Calculated properties

| Compound | Space group | System | Theory | Result |
|---|---|---|---|---|
| CaLa2Co | R-3m | - | r2SCAN | mean Bader charge on calcium atoms 0.08 e; mean Bader charge on lanthanum atoms 0.68 e; mean Bader charge on cobalt atoms -1.45 e |
| orthorhombic intermetallic WIrPt | Imm2 | 193Ir Mössbauer spectrum | r2SCAN | δ(Ir) relative to metallic Ir 0.29 mm/s |